Simulation summary

According to DFT (PBE), La₇Pd₃ in P6₃mc, hexagonal has a formation energy of -0.51 eV/atom. According to r2SCAN meta-GGA, Hf₃O₈Zr in P4̄2m, tetragonal has a formation energy of -3.85 eV/atom. According to rev-vdW-DF2, ZnB4Sn in Pmmm has a formation energy of 0.55 eV/atom. At the DFT-LDA level, O₈Si₃Zr in P2/m, monoclinic shows a formation energy of -3.18 eV/atom. According to DFT (PBEsol), Sr2TiHfO6 in I4/m has a formation energy of -3.39 eV/atom. According to r2SCAN meta-GGA, AuAgTe4 in P2/c (remark: doubtful: it includes the strain energy of another functional's geometry) has a formation energy of -0.07 eV/atom. According to MACE-MPA-0 (machine-learned potential), PRuTi in P6̄2m, hexagonal has a formation energy of -1.03 eV/atom. According to DFT (PBE), Nd2Cr3Co in Cmcm has a formation energy of 0.31 eV/atom. At the LAK level, lead monoselenide in Cmcm, orthorhombic (remark: doubtful: it includes the strain energy of another functional's geometry) shows a formation energy of -0.62 eV/atom. In experiments on PbSe (clausthalite, Fm-3m), the formation enthalpy is -24.6 kcal/mol. At the DFT (PBE) level, Ag₃Ga₃TaY in P4̄m2, tetragonal (remark: doubtful: it includes the strain energy of another functional's geometry) shows a formation energy of -0.10 eV/atom. According to PET-OMat-S (machine-learned potential), HfZrS2Se2 in C2 has a formation energy of -1.15 eV/atom. At the DFT (PBEsol) level, CdO₆Sn₅ in Cm, monoclinic shows a formation energy of -1.17 eV/atom. At the DFT (PBE) level, Hf₇Si₈Zr in Pmmm, orthorhombic (remark: doubtful: it includes the strain energy of another functional's geometry) shows a formation energy of -0.48 eV/atom. According to DFT (PBE), Fe₇Sn₄ in P6̄m2, hexagonal has a formation energy of 0.16 eV/atom. According to r2SCAN meta-GGA, Cd₄Mg₂S₃Se₃ in P3m1, trigonal has a formation energy of -1.03 eV/atom. At the DFT-LDA level, As₂In₃Sb in Cm, monoclinic (remark: doubtful: it includes the strain energy of another functional's geometry) shows a formation energy of -0.12 eV/atom. At the DFT (PBEsol) level, ClPSnSr in R3m, rhombohedral shows a formation energy of -1.22 eV/atom. According to vdW-DF-C09, NbO₄Ta in Pmmm, orthorhombic (remark: doubtful: it includes the strain energy of another functional's geometry) has a formation energy of -2.83 eV/atom. At the MACE-MPA-0 (machine-learned potential) level, Si₉Sn₅ in Imm2, orthorhombic shows a formation energy of 0.12 eV/atom. At the r2SCAN meta-GGA level, cubic aluminium trifluoride shows a formation energy of -3.89 eV/atom. In experiments on AlF3 (R-3c), the formation enthalpy is -1504 kJ/mol (298 K). At the DFT (PBEsol) level, AsSe₄W in I4₁/a, tetragonal shows a formation energy of 0.05 eV/atom. According to DFT-LDA, AlInO₃ in R32, rhombohedral has a formation energy of -2.62 eV/atom. According to DFT-LDA, N₃Ta₂V in P6̄, hexagonal has a formation energy of -1.47 eV/atom. At the PET-MAD-S 1.6 (machine-learned potential) level, In2B2P3As in Pmm2 shows a formation energy of -0.01 eV/atom.